Simulation summary

Q: What does DFT (PBEsol) give for TiMg$_{2}$SiO$_{6}$ (space group Cm)?
A: The formation energy from the elements is -2.91 eV/atom.

Q: What does PET-MAD-S 1.6 (machine-learned potential) give for Pb4C3Ge (space group Amm2)?
A: The minimum optical phonon frequency ω$_{min}$ at the Γ point (imaginary modes negative) is 35.53 cm-1.

Task: estimate the DFT (PBE) result for SnSi$_{2}$C$_{3}$ (space group Imm2).
Answer: density 3.906 g/cm^3, average nearest-neighbor distance ⟨d$_{NN}$⟩ 1.838 Å, length of lattice vector a 2.814 Å, cell parameter along the b axis 3.150 Å, c lattice constant 20.23 Å and average of the 2 shortest interatomic distances from the Sn site 2.205 Å

Q: What does DFT (PBEsol) give for δ-Al$_{3}$Ni$_{2}$?
A: The formation energy from the elements is -0.62 eV/atom.
Measurements on it find a formation enthalpy of -282.4 kJ/mol, or -0.5854 eV/atom (hexagonal, 298 K).